Calculated properties

native copper oxide, modeled as Cu<sub>2</sub>O(100) with 5.6 bridging OH groups per nm², versus amorphous SiO<sub>2</sub> with 4.1 OH groups per nm², initial uptake of Mo(CO)6 with no inhibitor, P<sub>prec</sub> = 10 Pa; transition-state theory on rev-vdW-DF2//r²SCAN+rVV10 (no better than guessing on published processes) (remark: this method missed its lab check on sticking probabilities; first steps on ideal surfaces, not a film's selectivity; one patch of a glass that a learned potential made; the slab has a lower form; this approach missed its lab check on selectivity); log10 of the uptake rate on oxidised Cu over that on SiO2 (150 °C) -2.3; log10 of the uptake rate on oxidised Cu over that on SiO2 (250 °C) -1.9; log10 of the uptake rate on oxidised Cu over that on SiO2 (350 °C) -1.7